First-principles data

rMS-RPBEl run on hexagonal GaCuHf4C2 (P-6m2, #187) finished: D(E) averaged from about 0.2 eV below to about 0.2 eV above EF = 0.476 states/eV per atom